DFT results

Calculations on La4PS3 (I4/mmm) with hybrid DFT (HSE06) yield an electronic DOS in a window of about ±0.4 eV centered on the Fermi energy of 0.373 states/eV per atom, a Hill-averaged shear modulus G$_H$ of 48.61 GPa, an aggregate Young's modulus Y (VRH) of 122.4 GPa, a single-crystal elastic constant C11 of 204.4 GPa, a single-crystal elastic constant C12 of 26.10 GPa and a single-crystal elastic constant C13 of 24.56 GPa.

Calculations on zinc on the tin site in Ca$_5$Sn$_2$Sb (Fmmm, #69) (1 out of 8) with DFT-PBEsol yield an electronic DOS in a window of about ±0.4 eV centered on the Fermi energy of 0.441 states/eV per atom.

With hybrid DFT (HSE06), we obtain for cubic BaNbO$_3$ (remark: doubtful: the k-mesh, or the interpolation on it, may be too coarse) an electronic DOS in a window of about ±0.4 eV centered on the Fermi energy of 0.254 states/eV per atom.

Calculations on a neutral strontium vacancy defect (site 1 of 2) in Sr$_3$LaTaAl$_3$O$_{12}$ (Amm2, #38) (periodic cell with 40 atoms) with HISS yield an electronic DOS in a window of about ±0.4 eV centered on the Fermi energy of 0.346 states/eV per atom.

With optPBE-vdW, we obtain for Pt$_2$B (P6$_3$/mmc, #194) an electronic DOS in a window of about ±0.4 eV centered on the Fermi energy of 0.501 states/eV per atom.

With r2SCAN+D3(BJ), we obtain for Nb5WCN5 (Cm) an electronic DOS in a window of about ±0.4 eV centered on the Fermi energy of 0.200 states/eV per atom.

Calculations on Sc substituting for Ta (site 1 of 3) in Ta6MoC7 (C2/m) (1 in 18) with r2SCAN+SOC yield an electronic DOS in a window of about ±0.4 eV centered on the Fermi energy of 0.319 states/eV per atom.

Calculations on Ca substituting for Ba (next to 8 As and 6 Pd) in Ba2Pd3As3 (Immm) (1 in 8) with EV93 yield an electronic DOS in a window of about ±0.4 eV centered on the Fermi energy of 0.362 states/eV per atom.

With HSEsol, we obtain for tungsten on the titanium site in r-TiAl$_2$ (1 out of 8) an electronic DOS in a window of about ±0.4 eV centered on the Fermi energy of 0.363 states/eV per atom.

Calculations on P substituting for S in Cs2WSBr5 (I4mm) (1 in 4) with r2SCAN+SOC (remark: doubtful: the average over energy may be far from the value at the Fermi level itself, and can even change the other way) yield an electronic DOS in a window of about ±0.4 eV centered on the Fermi energy of 0.307 states/eV per atom.

Calculations on Ti$_3$GaC (R$\bar{3}$m, #166) with r2SCAN+SOC yield an electronic DOS in a window of about ±0.4 eV centered on the Fermi energy of 0.635 states/eV per atom.

Calculations on a Hf atom occupying a Nb lattice site in tetragonal Rh6MnNb (P4/mmm) (1 in 4) with DFT-PBEsol yield an electronic DOS in a window of about ±0.4 eV centered on the Fermi energy of 0.959 states/eV per atom, a spin polarization near the Fermi level of 23.14 %, a total spin magnetic moment of the cell of 11.03 Bohr magnetons and a largest atomic spin magnetic moment of 3.174 Bohr magnetons.